First-principles data

Er/InGaAs2(001) | r2SCAN meta-GGA | interface energy -3.10 J/m²
Zr/Si(100) | r2SCAN meta-GGA | interface energy -3.03 J/m²
TiGe2/BAs(001) | r2SCAN meta-GGA | interface energy 1.03 J/m²
Ca/Si(110) | r2SCAN meta-GGA | interface energy -0.849 J/m²
Ag–Cu bimetal interface | r2SCAN meta-GGA | interface energy 0.433 J/m² | work of separation 2.04 J/m²
Ag/InGaAs2(110) | r2SCAN meta-GGA | interface energy 0.719 J/m²
PtSi/ZnTe(110) | r2SCAN meta-GGA | interface energy 0.800 J/m²
WSi2/InAs(110) | r2SCAN meta-GGA | interface energy 1.98 J/m²
ErSi/Si(111) | r2SCAN meta-GGA | interface energy 0.928 J/m²
W/SiGe(110) | r2SCAN meta-GGA | interface energy 1.55 J/m²
VSi2/InGaAs2(110) | r2SCAN meta-GGA | interface energy 1.56 J/m²
V/InGaAs2(110) | r2SCAN meta-GGA | interface energy 0.0814 J/m²